Calculated properties

formula & symmetry & system & method & remark & result \\
\hline
Sr2CoZnO2Te2 & P3m1 & - & mBEEF & - & highest spin moment of any atom 2.403 μB \\
Hg6SSe2Te3 & Pmm2 & - & N12 & without LO-TO splitting & highest-frequency Γ mode without LO–TO splitting 229 cm^-1 \\
Ga2PAs & P-4m2 & - & optB88-vdW & without LO-TO splitting & highest-frequency Γ mode without LO–TO splitting 348 cm^-1 \\
Ta2Pt2AlIn & P-4m2 & - & LDA & - & elastic constant C33 276.9 GPa; elastic constant C44 92.98 GPa; polycrystalline Poisson's ratio ν (Hill average) 0.317; polycrystalline longitudinal elastic wave velocity v_l 4.739 km/s; transverse wave speed c_T in a polycrystalline solid 2.455 km/s; elastic Debye temperature θ_D 309.1 K \\
AgCdSbS4 & I-4 & - & r²SCAN & - & average electron effective mass 0.30 m_e \\
Sr2ZrPbO6 & C2/m & - & PBEsol & - & bulk modulus B_0 141 GPa \\
TaNbVWTe8 & Cm & +1.5% (100) biaxial strain & r²SCAN+rVV10 & - & maximum first-shell V–neighbour separation r_max 2.754 angstrom; ε_zz (z normal to the (100) plane) -1.926 % \\
In4GaSb5 & I-4 & - & HSE06 & - & average volume per atom 33.7 Å³ per atom \\
ZrPdSi & P63mc & - & HSEsol & - & electronic density of states near the Fermi level (within about 0.2 eV) 0.199 states/eV per atom \\
PuFe2 & P63/mmc & - & LDA & doubtful: the cells may be in different spin or electronic states, so their differences needn't come from the stated change & electronic density of states near the Fermi level (within about 0.4 eV) 2.439 states/eV per atom \\
MgBeMn2Te4 & Cm & +3% uniaxial strain along [010] & SevenNet-l3i5 (machine-learned potential) & - & average volume per atom 30.6 Å³ per atom \\
tetradymite-type Bi2Te2Se & R-3m & -1.5% uniaxial deformation along [1-100] & r²SCAN+D3(BJ) & - & total energy per atom referenced to zero strain 1.354 meV/atom; uniaxial stress (+ tensile, − compressive) -0.861 GPa \\